Simulation summary

| Formula | Space group | Case | Method | Total energy per atom referenced to zero strain [meV/atom] | Uniaxial normal stress (compression negative) [GPa] |
|---|---|---|---|---|---|
| trigonal Hg₂Zn₄S₃Se₃ | P3m1, trigonal | ε_[0001] = +1%, uniaxial | PET-OMAD-S (machine-learned potential) | 0.660 | 0.922 |